Simulation summary

Crystal  Space group  Case  Functional  Remark  Result
rhombohedral Ga2Al2NP3  R3m, #160  neutral phosphorus-on-nitrogen antisite defect (PN), 32-atom cell, from the pure elements  r²SCAN  -  formation energy -0.4 eV
rhombohedral Sr4Pt2Pd  R-3m, #166  -  r²SCAN  -  elastic constant C33 64.86 GPa; elastic constant C44 25.99 GPa; Poisson's ratio (Hill average) 0.303; longitudinal speed of sound in a polycrystal 3.191 km/s; transverse speed of sound in a polycrystal 1.696 km/s; elastic Debye temperature 185.1 K
PtAu2  I4/mmm  neutral Pt interstitial, 27-atom cell, Au-rich  PET-OMat-S (machine-learned potential)  -  formation energy 5.5 eV
Ca2HgSn  Fm-3m  Ag substituting for Hg, 1 in 8  HSE06  -  theoretical gap between filled and empty levels 0.000 eV
Mn2RuSn  F-43m  (110) surface, 4.3 Å film  HSE06  -  net magnetic moment 2.2 μB/atom
tetragonal HfTiCu (101) surface  P4/mmm, #123  11.7 Å film  PET-MAD-S 1.6 (machine-learned potential)  -  surface energy 2.4 J/m2
Sr3GeO  Imma  Si substituting for Ge, 1 in 8  SCAN+rVV10  doubtful: it includes the strain energy of another functional's geometry  substitution energy 0.5 eV
WMoS2Te2  -  two-dimensional structure  LDA  doubtful  electron affinity 3.5 eV
stannite Cu2CdGeSe4  I-42m  Ag substituting for Cu, 1 in 8  r²SCAN+SOC  doubtful: it includes the strain energy of another functional's geometry  substitution energy 0.3 eV
monoclinic Hg4Zn2Se3Te3  Pm, #6  antimony replacing tellurium (SbTe) (next to 4 Hg), 1 in 6  LDA  doubtful  net spin moment of the cell 0.451 μB; largest spin moment on one atom 0.066 μB
trigonal CsTlZn2Sb2 (11-20) surface  P-3m1, #164  4.5 Å film  HISS  -  ionization energy 4.2 eV
monoclinic CrRu5  Cm, #8  neutral chromium-on-ruthenium antisite defect (CrRu) (site 1 of 5), 36-atom cell  HSE06  -  density of states within about 0.4 eV of the Fermi level 0.720 states/eV per atom